Simulation summary

PBEsol predicts that CuSn2 (space group Fm-3m) has a mean atomic volume of 21.8 Å3/atom. SOGGA predicts that ClHoS (space group Pmmn) (at a pressure of 8 GPa) (remark: doubtful: the cells may be in different spin or electronic states, so their differences needn't come from the stated change) has a maximum spin magnetic moment on a single atom of 3.755 μ_B. PET-OMat-S (machine-learned potential) gives Ag2La4MgZn (space group R-3m) a polycrystalline shear modulus in the Voigt-Reuss-Hill approximation of 12.15 GPa, an E_VRH of 33.36 GPa, an elastic stiffness constant C11 of 65.76 GPa, an elastic stiffness constant C12 of 37.99 GPa, an elastic stiffness constant C13 of 26.79 GPa and an elastic stiffness constant C33 of 77.41 GPa. r²SCAN gives AlMo4Sn (space group I422) a heat of formation of 0.30 eV atom⁻¹. HSE06+D3(BJ) predicts that C2H3N (space group P21/c) (at a pressure of 6 GPa) has a calculated E_gap of 7.43 eV. PBEsol gives Si3Y (space group I4/mmm) a heat of formation of -0.46 eV atom⁻¹. PBEsol predicts that MgScSn6 (space group P4/mmm) (remark: without LO-TO splitting) has a highest optical phonon frequency at Γ of 164 1/cm. HSE06 predicts that Cd3PbS3Se (space group R3m) (at a pressure of 2 GPa) has a calculated E_gap of 1.92 eV. SevenNet-l3i5 (machine-learned potential) gives Ga2GeNa2Sn (space group P-6m2) a polycrystalline shear modulus in the Voigt-Reuss-Hill approximation of 10.17 GPa, an E_VRH of 27.72 GPa, an elastic stiffness constant C11 of 55.42 GPa, an elastic stiffness constant C12 of 41.23 GPa, an elastic stiffness constant C13 of 22.33 GPa and an elastic stiffness constant C33 of 37.79 GPa. r²SCAN gives a two-dimensional structure of SeSn (isotropic in-plane strain of +1.5%) (remark: doubtful: it relaxed to a cell whose proportions differ from the given one's by over 8%) an ionisation energy of 4.90 eV. HSE06 predicts that RhSb2 (space group P21/c) (uniaxial strain ∥ [100]: +2.4%, transverse dimensions constant) has a calculated E_gap of 0.00 eV. r²SCAN predicts that Co2MnZn3 (space group Cmmm) has a magnetic moment per atom of 1.04 μB per atom. MVS gives Ag3Cu4 (space group I4/mmm) ((001) plane strained biaxially by -3%) a mean density of states in a window of roughly ±0.2 eV centred on E_F of 0.280 states/eV per atom. PBEsol predicts that WO3 (space group Pbcn) (-3% biaxial strain in the (001) plane) has a calculated E_gap of 1.39 eV. In experiments on unstrained WO3 (phase not stated), the band gap is 2.8 eV (orthorhombic). HSE06 gives GaLiSTe (space group Cc) a calculated min. direct gap of 3.037 eV, a polycrystalline shear modulus in the Voigt-Reuss-Hill approximation of 18.92 GPa, an E_VRH of 48.52 GPa, an isotropic Poisson ratio (VRH) of 0.282, a polycrystalline longitudinal sound velocity of 3.958 km s⁻¹ and a polycrystalline transverse sound velocity of 2.179 km s⁻¹. TPSS gives SrCuSe2 (space group P4/mmm) a calculated E_gap of 0.00 eV. PBEsol gives CuInS3Sr (space group Cmcm) (uniaxial strain ε = -1% along [001]) a mean atomic volume of 20.1 Å3/atom. PBEsol predicts that Al2Ni9Si (space group P4/mmm) has a mean density of states in a window of roughly ±0.4 eV centred on E_F of 0.978 states/eV per atom. LDA predicts that C12H28NiP2Se4 (space group P21/c) (at a pressure of 4.5 GPa) has a calculated E_gap of 0.83 eV. evGW0@r²SCAN predicts that GeO4Zr (space group P4/nbm) ((001) plane strained biaxially by -1%) has a calculated min. direct gap of 5.898 eV. MACE-MPA-0 (machine-learned potential) predicts that FeIr7 (space group Fm-3m) (remark: not the ground state) has a mean atomic volume of 14.2 Å3/atom. r²SCAN gives CdFGeKO3 (space group P-6m2) (remark: doubtful) a hole effective mass (harmonic mean over directions) of 3.280 mₑ. rVV10 predicts that O (space group P42/mnm) (at a pressure of 3 GPa) has a maximum spin magnetic moment on a single atom of 0.812 μ_B. HISS predicts that AgLiSc2Se4 (space group I-4) has a θ_D from elastic constants of 178.1 K.